Calculated properties

1. B3PAsSb (#8): DFT-r2SCAN harmonic mean of the directional hole effective masses 0.240 m_e
2. CdLiCsTeSe (#20): DFT-r2SCAN harmonic mean of the directional hole effective masses 0.722 m_e, highest phonon frequency at q = 0 for the cell used in the calculation 310.0 cm^-1, enthalpy of mixing ΔH_mix from the I-4m2 end members CsLiCdTe2 and CsLiCdSe2 9.349 meV atom⁻¹
3. BeRbK3P2 (#160): r2SCAN+D3(BJ)-ATM (remark: doubtful) harmonic mean of the directional hole effective masses 3.025 m_e
4. Ca2RbCsSb2 (#99): DFT-r2SCAN (remark: doubtful) harmonic mean of the directional hole effective masses 2.800 m_e
5. InAl7N5AsP2 (Pm): HSEsol harmonic mean of the directional hole effective masses 0.369 m_e, enthalpy of mixing ΔH_mix from the Pm end members InAl7N5P3 and InAl7N5As3 -4.596 meV atom⁻¹
6. CdBe3Se2Te2 (#160): DFT-PBEsol harmonic mean of the directional hole effective masses 0.345 m_e, Voigt–Reuss–Hill shear modulus 31.78 GPa, Young's modulus E in the Hill approximation 81.06 GPa, single-crystal elastic constant C11 102.9 GPa, single-crystal elastic constant C12 35.39 GPa
7. Sc3BiTe6 (#160): rVV10 (remark: doubtful: the gap is so narrow that the bands may be inverted) harmonic mean of the directional hole effective masses 0.678 m_e
8. Ca2SrBaO4 (#65): PBEsol+D3(BJ) harmonic mean of the directional hole effective masses 0.971 m_e, highest phonon frequency at q = 0 for the cell used in the calculation 503.6 cm^-1
9. scandium tantalate (#36): DFT-HSE06 (remark: doubtful) harmonic mean of the directional hole effective masses 1.550 m_e
10. HfLi2I6 (#148): vdW-DF harmonic mean of the directional hole effective masses 1.009 m_e
11. SnCaNa2Cl6 (#146): DFT-PBEsol harmonic mean of the directional hole effective masses 3.080 m_e, Voigt–Reuss–Hill shear modulus 8.87 GPa, Young's modulus E in the Hill approximation 23.85 GPa, single-crystal elastic constant C11 37.07 GPa, single-crystal elastic constant C12 21.13 GPa
12. CdK2SiO4 (#82): DFT-PBEsol (remark: doubtful) harmonic mean of the directional hole effective masses 4.678 m_e